Task: estimate the r²SCAN+D3(BJ) result for InSeBr (space group P63mc).
Answer: volume 28.4 Å³ per atom

Q: What does PET-OMat-S (machine-learned potential) give for NaInTiF6 (space group P312)?
A: The volume is 18.1 Å³ per atom.